Compound; Symmetry; System; Method; Electron affinity (EA) [eV]
Ni₃Fe₄P₆O₂₄; P1̄, No. 2; (010)-oriented surface, top layer half a plane of O, then half a plane of O and FeO, from the bulk band edges; HSE06; 4.88
CaGeF₆; R3̄, No. 148; (011̄2)-oriented surface, top layer F, then 2 F, from the bulk band edges; HSE06; 2.58
Mg5Si2O8F2; P21/c; (10-2) surface, ending in Mg over F and O, from the bulk band edges; HSE06; -0.32
copper(II) hydrogen phosphate (CuHPO₄); R3̄, No. 148; (022̄1)-oriented surface, top layer O (out of CuO), then H, 3 O, P, Cu (out of CuO), O, O, HPO, CuO, Cu, HPO, O, 2 O, 2 O, O, HPO, Cu, CuO, HPO, O, O and CuO, from the bulk band edges; r2SCAN; 5.84